Formula & Symmetry & Method & Elastic modulus c44 [GPa] & Elastic modulus c55 [GPa] & Elastic modulus c66 [GPa] \\
\hline
orthorhombic Na3MoO3N & Pmn21 & r²SCAN & 16.8 & 23.5 & 17.5 \\